First-principles data

crystal  symmetry  case  method  result
Nb2Co3Al3  #99  -  MACE-MPA-0 (machine-learned potential)  G_VRH 74.97 GPa; Young's modulus (Voigt–Reuss–Hill average) 194.0 GPa; C11 225.5 GPa; C12 127.1 GPa; C13 126.6 GPa; C33 203.3 GPa
TiGeO4  #82  on the lattice of SiGeO4  DFT (r2SCAN)  G_VRH 7.04 GPa; Young's modulus (Voigt–Reuss–Hill average) 19.33 GPa; C11 42.27 GPa; C12 8.05 GPa; C13 24.57 GPa
Mn2Pt3Ni2  R3m  -  MACE-MPA-0 (machine-learned potential)  G_VRH 67.38 GPa; Young's modulus (Voigt–Reuss–Hill average) 179.5 GPa; C11 264.6 GPa; C12 125.5 GPa; C13 124.0 GPa; C33 330.8 GPa
Ba2PtNiSb2  #187  -  MACE-MPA-0 (machine-learned potential)  G_VRH 21.42 GPa; Young's modulus (Voigt–Reuss–Hill average) 56.24 GPa; C11 100.1 GPa; C12 64.64 GPa; C13 23.64 GPa; C33 60.78 GPa